Simulation summary

| compound | space group | system | method | ionisation energy [eV] |
|---|---|---|---|---|
| Bi2O2S | I4/mmm | (100) surface, 7.6 Å film | SCAN | 5.2 |